Crystal	Symmetry	System	Theory	Remark	Result
Ta	Im-3m	Pd on Ta's site at the ⟨100⟩ edge dislocation, Burgers vector ⟨100⟩, line along ⟨011⟩, glide plane (011), one defect per 9.3 Å of line	DFT-PBEsol	-	distance from Pd to its nearest atom (at the core) 2.63 Å; Löwdin charge of Pd (at the core) 0.39 e; distance of its best site from the core's centre 1.3 Å; excess Voronoi volume of its best site in the clean core -9.6 %
germanium (Ge)	Fd-3m, No. 227	Pd substituting for Ge at the Lomer dislocation, Burgers vector 1/2⟨110⟩, line along ⟨110⟩, glide plane (001), core structure: 5/7 ring, one defect per 16.1 Å of line	DFT-r2SCAN	the crystal between the cell's cores is strongly sheared	distance from Pd to its nearest atom (in the bulk, charge 0) 2.40 Å; Löwdin charge of Pd (in the bulk, charge 0) 0.40 e; relaxation volume (in the bulk, charge 0) -1.5 Å³